Calculated properties

r²SCAN predicts that Y5Rh15B4 [P4/mmm] has a ΔE_f of -0.8 eV atom⁻¹.

r²SCAN+rVV10 predicts that C20H22CuN4O8 [P-1] has a ΔE_f of -0.4 eV atom⁻¹.

r²SCAN gives Zr4TaC4 [I4/m] a ΔE_f of -0.9 eV atom⁻¹.

r²SCAN+rVV10 predicts that C₂₀H₃₀Li₂N₂O₁₂ [No. 2] has a ΔE_f of -0.6 eV atom⁻¹.

r²SCAN gives Rb2AcReN4 [Pmn21] a ΔE_f of -0.7 eV atom⁻¹.

r²SCAN gives Ga₃ZnRh₄ [No. 166] a ΔE_f of -0.7 eV atom⁻¹.

r²SCAN gives CoZrGe₃ [No. 65] a ΔE_f of -0.4 eV atom⁻¹.

r²SCAN+rVV10 predicts that C32H34 [P-1] has a ΔE_f of 0.0 eV atom⁻¹.

r²SCAN+U predicts that CeFr₂F₆ [No. 164] has a ΔE_f of -3.6 eV atom⁻¹.

r²SCAN+rVV10 predicts that C14H17Cl3CuN2O2 [P-1] has a ΔE_f of -0.2 eV atom⁻¹.

r²SCAN gives Ni₈Fe₂B [No. 71] a ΔE_f of -0.1 eV atom⁻¹.

r²SCAN predicts that Ti₃PO [No. 63] has a ΔE_f of -1.8 eV atom⁻¹.